Calculated properties

Q: What does a hydrogen-like model (on r2SCAN+rVV10's band mass) give for Pb at the As position in rhombohedral As2Te2S in R-3m (remark: a hydrogen-like estimate)?
A: The HSE06 defect acceptor level above the VBM is 0.00 eV and the deepest defect level from the nearest band edge (HSE06) is 0.00 eV.

Task: estimate the the study of a defect in HSE06 (with r2SCAN+rVV10's lattice and size correction) result for Cl on S's site in Bi4Sb2S9 in C2/c.
Answer: HSE06 defect acceptor level above the VBM 1.60 eV, deepest defect level from the nearest band edge (HSE06) 0.39 eV and HSE06 depth of the Cl donor level below the CBM 0.39 eV

Task: estimate the the study of a defect in HSE06 (with r2SCAN's lattice and size correction) result for a Si self-interstitial in tetragonal Be2GeSiN4 in I-4.
Answer: HSE06 defect acceptor level above the VBM 4.59 eV

Task: estimate the the study of a defect in HSE06 (with r2SCAN+rVV10's lattice and size correction) result for the H interstitial in tetragonal Al3Tl5Se8 in P-42m.
Answer: HSE06 defect acceptor level above the VBM 0.98 eV, deepest defect level from the nearest band edge (HSE06) 0.11 eV, interstitial H donor level below the CBM (HSE06) 0.11 eV and formation energy of interstitial H⁺ at the valence band maximum (HSE06, relative to H2 gas) 0.68 eV

Q: What does the study of a defect in HSE06 (with r2SCAN+rVV10's lattice and size correction) give for P at the S position in trigonal tungsten sulfide selenide in P-3m1?
A: The HSE06 defect acceptor level above the VBM is 0.31 eV and the deepest defect level from the nearest band edge (HSE06) is 0.31 eV.

Q: What does a hydrogen-like model (on r2SCAN+rVV10's band mass) give for Ge at the Sb position in monoclinic Sb4Te3Se3 in Cm (remark: a hydrogen-like estimate)?
A: The HSE06 defect acceptor level above the VBM is 0.00 eV and the deepest defect level from the nearest band edge (HSE06) is 0.00 eV.

Task: estimate the the study of a defect in HSE06 (with r2SCAN+rVV10's lattice and size correction) result for As on Hf's site in 1T-HfS2 in P-3m1.
Answer: HSE06 defect acceptor level above the VBM 0.38 eV and deepest defect level from the nearest band edge (HSE06) 0.38 eV

Task: estimate the a hydrogen-like model (on r2SCAN+rVV10's band mass) result for Tl at the Ge position in rhombohedral Ge4Te3Se in R3m (remark: a hydrogen-like estimate).
Answer: HSE06 defect acceptor level above the VBM 0.00 eV and deepest defect level from the nearest band edge (HSE06) 0.00 eV

Task: estimate the the study of a defect in HSE06 (with r2SCAN's lattice and size correction) result for Sb on Sn's site in Be2Sn2As3P in C2.
Answer: HSE06 defect acceptor level above the VBM 1.27 eV, deepest defect level from the nearest band edge (HSE06) 0.34 eV and HSE06 depth of the Sb donor level below the CBM 0.34 eV

Q: What does the study of a defect in HSE06 (with r2SCAN+rVV10's lattice and size correction) give for Co at the Zn position in tetragonal BeZnTe2 in P-4m2?
A: The HSE06 defect acceptor level above the VBM is 1.56 eV and the deepest defect level from the nearest band edge (HSE06) is 0.94 eV.

Q: What does the study of a defect in HSE06 (with r2SCAN+rVV10's lattice and size correction) give for F at the O position in orthorhombic Bi2I4O13 in P212121?
A: The HSE06 defect acceptor level above the VBM is 2.26 eV, the deepest defect level from the nearest band edge (HSE06) is 2.22 eV and the dopant donor level below the CBM (HSE06) is 2.22 eV.

Task: estimate the a hydrogen-like model (on r2SCAN+rVV10's band mass) result for an Ag-on-Sn antisite in monoclinic SnZnAg2Te3S in Cm (remark: a hydrogen-like estimate).
Answer: HSE06 defect acceptor level above the VBM 0.05 eV and deepest defect level from the nearest band edge (HSE06) 0.05 eV

Task: estimate the a hydrogen-like model (on r2SCAN+rVV10's band mass) result for the Cu vacancy in tetragonal AlGaCu2Te4 in I-4 (remark: a hydrogen-like estimate).
Answer: HSE06 defect acceptor level above the VBM 0.04 eV and deepest defect level from the nearest band edge (HSE06) 0.04 eV

Task: estimate the the study of a defect in HSE06 (with r2SCAN+rVV10's lattice and size correction) result for Ag at the Ge position in triclinic Ge4SeS3 in P-1.
Answer: HSE06 defect acceptor level above the VBM 0.08 eV and deepest defect level from the nearest band edge (HSE06) 0.08 eV

Task: estimate the the study of a defect in HSE06 (on r2SCAN+rVV10's structures) result for the F vacancy in tetragonal lead bromide fluoride in P4/nmm.
Answer: HSE06 defect acceptor level above the VBM 2.97 eV, distance of the deepest anion-vacancy transition level from the closest band edge in HSE06 0.54 eV and depth of the defect donor level from the conduction band edge (HSE06 hybrid functional) 0.54 eV

Task: estimate the the study of a defect in HSE06 (with r2SCAN's lattice and size correction) result for Sn on Lu's site in Lu6WO12 in R-3.
Answer: HSE06 defect acceptor level above the VBM 4.00 eV, deepest defect level from the nearest band edge (HSE06) 0.97 eV and HSE06 depth of the Sn donor level below the CBM 0.97 eV

Task: estimate the a hydrogen-like model (on r2SCAN's band mass) result for He at the Ru position in FeSi-type ruthenium monosilicide in P213 (remark: a hydrogen-like estimate).
Answer: HSE06 defect acceptor level above the VBM 0.01 eV and deepest defect level from the nearest band edge (HSE06) 0.04 eV

Q: What does the study of a defect in HSE06 (with r2SCAN's lattice and size correction) give for P at the Se position in monoclinic MgCu2SiSe3S in Cm?
A: The HSE06 defect acceptor level above the VBM is 0.67 eV and the deepest defect level from the nearest band edge (HSE06) is 0.67 eV.

Q: What does the study of a defect in HSE06 (in r2SCAN's lattice) give for Zr on Ga's site in Sr5Ga6O14 in P21/c?
A: The HSE06 defect acceptor level above the VBM is 4.74 eV, the deepest defect level from the nearest band edge (HSE06) is 0.08 eV and the HSE06 depth of the Zr donor level below the CBM is 0.08 eV.

Task: estimate the the study of a defect in HSE06 (with r2SCAN+rVV10's lattice and size correction) result for Ni on Cd's site in Cd8Te7Se in F-43m.
Answer: HSE06 defect acceptor level above the VBM 1.15 eV and deepest defect level from the nearest band edge (HSE06) 0.25 eV

Task: estimate the the study of a defect in HSE06 (with r2SCAN+rVV10's lattice and size correction) result for the C interstitial in tungstenite (tungsten(IV) sulfide) in P63/mmc.
Answer: HSE06 defect acceptor level above the VBM 0.78 eV and deepest defect level from the nearest band edge (HSE06) 0.78 eV

Q: What does the study of a defect in HSE06 (with r2SCAN+rVV10's lattice and size correction) give for F at the Se position in hexagonal tungsten(IV) selenide in P63/mmc?
A: The HSE06 defect acceptor level above the VBM is 1.44 eV, the deepest defect level from the nearest band edge (HSE06) is 0.74 eV and the HSE06 depth of the F donor level below the CBM is 0.78 eV.

Task: estimate the the study of a defect in HSE06 (with r2SCAN's lattice and size correction) result for Po at the Bi position in monoclinic Bi2Se3O10 in C2/c.
Answer: HSE06 defect acceptor level above the VBM 2.49 eV, deepest defect level from the nearest band edge (HSE06) 2.49 eV and dopant donor level below the CBM (HSE06) 2.63 eV

Q: What does the study of a defect in HSE06 (with r2SCAN+rVV10's lattice and size correction) give for the H interstitial in orthorhombic CaLiN in Pnma?
A: The HSE06 defect acceptor level above the VBM is 1.91 eV, the deepest defect level from the nearest band edge (HSE06) is 0.53 eV, the interstitial H donor level below the CBM (HSE06) is 0.53 eV and the formation energy of interstitial H⁺ at the valence band maximum (HSE06, relative to H2 gas) is -1.09 eV.

Q: What does the study of a defect in HSE06 (with r2SCAN+rVV10's lattice and size correction) give for Si on B's site in SbB3O6 in C2?
A: The HSE06 defect acceptor level above the VBM is 4.29 eV, the deepest defect level from the nearest band edge (HSE06) is 1.01 eV and the dopant donor level below the CBM (HSE06) is 1.01 eV.

Q: What does the study of a defect in HSE06 (with r2SCAN's lattice and size correction) give for Sn at the Y position in orthorhombic yttrium molybdate in Pbcn?
A: The HSE06 defect acceptor level above the VBM is 4.08 eV, the deepest defect level from the nearest band edge (HSE06) is 1.49 eV and the HSE06 depth of the Sn donor level below the CBM is 1.49 eV.

Task: estimate the the study of a defect in HSE06 (with r2SCAN+rVV10's lattice and size correction) result for Fe at the Si position in monoclinic CdAg2SiSe3S in Cm.
Answer: HSE06 defect acceptor level above the VBM 0.18 eV and deepest defect level from the nearest band edge (HSE06) 0.18 eV

Q: What does the study of a defect in HSE06 (with r2SCAN's lattice and size correction) give for Zr at the Er position in rhombohedral erbium oxide fluoride in R-3m (remark: 4f levels left out)?
A: The HSE06 defect acceptor level above the VBM is 6.14 eV, the deepest defect level from the nearest band edge (HSE06) is 1.34 eV and the dopant donor level below the CBM (HSE06) is 1.34 eV.

Q: What does a hydrogen-like model (on r2SCAN's band mass) give for the Cu vacancy in tetragonal Hg2CuBSe4 in I-4 (remark: a hydrogen-like estimate)?
A: The HSE06 defect acceptor level above the VBM is 0.02 eV and the deepest defect level from the nearest band edge (HSE06) is 0.02 eV.

Q: What does the study of a defect in HSE06 (with r2SCAN's lattice and size correction) give for the H interstitial in cristobalite-type phosphoryl nitride in I212121?
A: The HSE06 defect acceptor level above the VBM is 3.61 eV, the deepest defect level from the nearest band edge (HSE06) is 3.17 eV, the interstitial H donor level below the CBM (HSE06) is 3.17 eV and the formation energy of interstitial H⁺ at the valence band maximum (HSE06, relative to H2 gas) is -1.47 eV.

Task: estimate the the study of a defect in HSE06 (with r2SCAN+rVV10's lattice and size correction) result for the H interstitial in trigonal Mg4Bi2O9 in P-3c1.
Answer: HSE06 defect acceptor level above the VBM 2.96 eV, deepest defect level from the nearest band edge (HSE06) 0.50 eV, interstitial H donor level below the CBM (HSE06) 0.50 eV and formation energy of interstitial H⁺ at the valence band maximum (HSE06, relative to H2 gas) -2.22 eV

Q: What does a hydrogen-like model (on r2SCAN+rVV10's band mass) give for Zn on In's site in ZnInGeAs3 in Cm (remark: a hydrogen-like estimate)?
A: The HSE06 defect acceptor level above the VBM is 0.05 eV and the deepest defect level from the nearest band edge (HSE06) is 0.05 eV.